| crystal | symmetry | case | functional | remark | result |
|---|---|---|---|---|---|
| monoclinic hafnia | P21/c, No. 14 | molybdenum interstitial, M_tot = 1 μ_B at q = +5, M_tot = 2 μ_B at q = +4 | r2SCAN | the spin is unsure; an unsure charge correction; such values missed their lab check | relaxation energy in charge state +5, from the equilibrium geometry of charge state +4 0.86 eV; Huang–Rhys factor S for relaxation in charge state +5 from the geometry of charge state +4 19; effective vibrational quantum ħΩ at charge +5 along the generalized coordinate Q between charge states +5 and +4 36 meV; relaxation energy in charge state +4, from the equilibrium geometry of charge state +5 0.90 eV; Huang–Rhys factor S for relaxation in charge state +4 from the geometry of charge state +5 21; effective vibrational quantum ħΩ at charge +4 along the generalized coordinate Q between charge states +5 and +4 36 meV |
| α-quartz SiO2 | P3221 | Bi on Si's site, net spin 1 μB at charge 0 and 0 μB at charge -1 | HSE06 | such values missed their lab check | relaxation energy in charge state 0, from the equilibrium geometry of charge state -1 1.41 eV; relaxation energy in charge state -1, from the equilibrium geometry of charge state 0 1.29 eV |